Computed values

Crystal  Symmetry  System  Functional  Remark  Result
orthorhombic copper(I) azide  Cmcm, no. 63  -  r²SCAN  without LO-TO splitting  highest-frequency Γ mode without LO–TO splitting 2198 1/cm
MgSnN2  Pna21  -  r²SCAN  -  E_f -0.50 eV atom⁻¹
hexagonal Tm₃CuGeS₇  P6₃, no. 173  no spin  r²SCAN  4f levels left out  calculated minimum direct band gap 2.00 eV
LaGa2Al2  I4/mmm  -  r²SCAN  -  calculated density 5.44 g/cm3; atomisation energy per atom 3.91 eV atom⁻¹; N(EF) 0.45 per eV per atom
orthorhombic Rb₂BaBeI₆  Cmc2₁, no. 36  -  HSE  -  calculated minimum direct band gap 4.71 eV
LiLaGeS4  Ama2  -  r²SCAN+rVV10  -  E_f -1.48 eV atom⁻¹
SrSbSe2I  Pnma  -  r²SCAN  -  E_f -1.17 eV atom⁻¹
cubic NaLi₂Bi  Fm-3m, no. 225  -  r²SCAN  without LO-TO splitting  highest-frequency Γ mode without LO–TO splitting 283 1/cm
LaRu3B2  P6/mmm  -  anisotropic Eliashberg theory in PBEsol  -  Tc (aniso. Eliashberg) 3.7 K
BaPdBi  P63/mmc  -  r²SCAN, from the Fermi surface  -  directionally averaged Drude plasma energy 3.93 eV
hexagonal CaHgSn  P6₃mc, no. 186  -  r²SCAN with spin-orbit coupling  -  E_inv (r2SCAN, negative for inverted bands) -1.06 eV
NaNiAs  P4/nmm  wavelength: 633, thickness: 10  GGA-PBEsol  -  smallest principal value of ħω_p 2.78 eV; avg. imaginary dielectric constant from band-to-band transitions (800–2500 nm) 8.6
orthorhombic sodium metasilicate  Cmc2₁, no. 36  -  HSE  -  magnetic moment per atom 0.00 μB per atom
orthorhombic NaZn₂BO₄  Pmn2₁, no. 31  -  r²SCAN  -  calculated density 4.66 g/cm3; atomisation energy per atom 4.70 eV atom⁻¹
tetragonal ScCuP₂  P4/nmm, no. 129  -  r²SCAN+rVV10  -  E_f -0.91 eV atom⁻¹
Zn(SeCN)2  P212121  -  r²SCAN  -  static relative permittivity 4.4
orthorhombic strontium iodide  Pnma, no. 62  -  rev-vdW-DF2  -  magnetic moment per atom 0.00 μB per atom
BiNbS2  P-6m2  -  r²SCAN+rVV10  -  magnetic moment per atom 0.00 μB per atom
trigonal CuScTe₂  P3m1, no. 156  -  r²SCAN+rVV10, averaged at 300 K  -  average effective mass of holes 0.37 m₀
tetragonal Li₃Pt₂Bi  P-4m2, no. 115  -  GGA-PBE  -  cell volume per atom 20.3 A^3/atom
cubic SrPb₃  Pm-3m, no. 221  -  r²SCAN, from the optical spectrum  -  intraband plasma energy ħω_p 4.36 eV
Li4CdP2  Pmm2  -  r²SCAN+rVV10  -  calculated EP at the smallest direct gap 2.35 eV; calculated blueshift of the optical absorption onset from the electronic band gap 0.31 eV
beta-ditantalum hydride  C222, no. 21  -  r²SCAN  -  magnetic moment per atom 0.00 μB per atom
orthorhombic ordered Ga₀.₅Al₁.₅O₃  Pna2₁, no. 33  -  r²SCAN  -  static relative permittivity 12.5